A neutral vacant Hf site in cubic ordered Hf$_{0.75}$Ti$_{0.25}$O$_2$ [P-43m] (24-atom supercell) was studied in hybrid DFT (HSE06) (remark: doubtful: the moment doesn't fit the electron count, so bands are partly filled on this k-mesh), where its theoretical widest band gap in the vicinity of the Fermi level equals 3.146 eV, its theoretical energy gap between occupied and unoccupied states equals 0.000 eV, its net spin magnetic moment per cell equals 0.993 μ_B and its max. atomic spin moment m$_s$ equals 0.427 μ_B.
Within MACE-MPA-0 (machine-learned potential), a neutral Ge-on-Hf antisite (site 1 of 2) in tetragonal GeHf$_3$O$_8$ [P-4m2] (24-site supercell, all Δμ = 0 relative to the elemental phases) is found to have an E$_{form}$ of 5.29 eV.
Within PET-OMat-S+D3(BJ) (machine-learned potential), the orthorhombic disilicon dinitride oxide (010) surface [Cmc2$_1$] (5.5-Å-thick slab) is found to have a specific surface energy of 2.30 J/m2.
The (110) surface of galena (PbS) [Fm-3m] (18.8 Å film) was studied in hybrid DFT (HSE06), where its electron affinity equals 3.96 eV. Experimentally, PbS (Fm-3m) has an electron affinity of 4.6 eV (300 K).
trigonal Cs$_3$O$_8$ScV$_2$ [P-3m1] was studied in DFT-PBE, where its electron effective mass equals 1.25 m_e.
Within DFT (LDA), In2GaAlSb3As [Pmm2] is found to have a longitudinal wave velocity of the polycrystalline aggregate of 4.033 km s⁻¹, a polycrystalline shear wave velocity of 2.204 km s⁻¹ and a Debye temperature (elastic) of 237.2 K.
Se substituting for Te in Na2Te [Pnma] (1 in 8) was studied in DFT-PBE, where its ΔE$_{sub}$ equals -0.32 eV.
cubic perovskite barium tin oxide was studied in DFT-PBEsol, where its electron effective mass equals 0.16 m_e. In experiments on BaSnO3 (cubic perovskite, Pm-3m), the electron mass is 0.19 m_e (film, 1.6e+19 carriers per cm³, n-type doped).
Within DFT (r2SCAN), the rhombohedral yttrium monoaluminate (11-20) surface [R-3c] (5.3-Å-thick slab) is found to have an electron affinity of 1.94 eV.
A slab cut parallel to the (100) plane of ordered W$_{0.5}$Mo$_{0.5}$GeSi (approximately 8 Å thick, indexed in the ordered unit cell, with Sn on the outermost Ge sites) was studied in DFT (LDA), where its average DOS within approximately ±0.2 eV of the Fermi level equals 0.584 states/eV per atom.
the cubic palladium diselenide (111) surface (11.0-Å-thick slab) was studied in DFT (r2SCAN) (remark: doubtful: it includes the strain energy of another functional's geometry), where its specific surface energy equals 0.73 J/m2.
A slab cut parallel to the (100) plane of ordered Ga$_{0.8}$Al$_{0.2}$P (approx. thickness: 9 Å, orientation: {310} (parent cubic basis), substitution: B for outermost Ga) was studied in RPBE+D3+SOC, where its ionization energy equals 5.44 eV.